formula, symmetry, case, theory, remark, result
Cd2Mg2S3Se, "P4/mmm, No. 123", -, AM05, -, cell volume per atom 20 Å^3/atom
MgMnSc2, "P4/mmm, No. 123", -, HSE06, -, density of electronic states g(E) within roughly 0.4 eV on either side of the Fermi level 0.625 states/eV per atom; DOS spin polarization near EF -23.89 %; highest spin magnetic moment among all atomic sites 3.845 Bohr magnetons
Cd2HgS2Te, "I-4m2, No. 119", "(100) surface plane, thickness t = 4.3 Å", r²SCAN+D4, -, electron affinity χ 4.1 eV
AlGaNP, "P-4m2, No. 115", "substitutional Pb on the Al site, 1-in-8 replacement", r2SCAN, -, "a-axis length 3.543 Å; length of lattice vector c 9.934 Å; doped-site bond distance d_avg, averaged over the 2 nearest neighbours 2.348 Å; volume change per atom 3.074 %"
CoCu3, P-6m2, "(11-20) surface, 7.5 Å film", PBEsol, -, average nearest-neighbour interatomic distance 2.397 Å; distance between the top and bottom atomic planes of the slab 6.136 Å; minimum nearest-neighbour distance 2.272 Å
Br2Cl4Cs2Sn, "I4/mmm, No. 139", -, DD-r²SCANH, doubtful, calculated widest band gap in the vicinity of the Fermi level 4.972 eV
MoV3, "Fm-3m, No. 225", "neutral vanadium-site vacancy (next to 8 V), supercell size: 32 atoms", HSE06, -, density of electronic states g(E) within roughly 0.4 eV on either side of the Fermi level 1.009 states/eV per atom
Ir5Mo, "Amm2, No. 38", -, HSE06, -, calculated band gap Eg 0.0 eV
Ca6Sn2O, Fm-3m, "(111) surface, 5.6 Å film", PBEsol, -, work function φ 3.3 eV
Ir3Mo, "P63/mmc, No. 194", -, OFR2, -, density of electronic states g(E) within roughly 0.4 eV on either side of the Fermi level 0.634 states/eV per atom
SrCaZr2O6, Pmn21, -, DD-r²SCANH, -, calculated band gap Eg 6.3 eV
InLa12Y3, "P4/mmm, No. 123", "neutral In self-interstitial, supercell size: 32 atoms", r2SCAN, -, maximum host-atom displacement Δr_max 1.326 Å
InLa2NSr, "P2/m, No. 10", "substitutional Pb on the In site, 1-in-6 replacement", MS-B86bl, doubtful: it includes the strain energy of another functional's geometry, substitutional energy -0.7 eV
CNbSnV, "P-3m1, No. 164", "substitutional Mo on the vanadium site, 1-in-8 replacement", vdW-DF2, doubtful: it includes the strain energy of another functional's geometry, substitutional energy 0.7 eV
Au2CuSn4, C2/m, "(110) surface, 7.7 Å film", r2SCAN, -, specific surface energy 0.7 J m-2
CdSnO3 (cadmium metastannate), "R3c, No. 161", "(11-20) surface plane, thickness t = 5.5 Å", r2SCAN, -, electron affinity χ 5.1 eV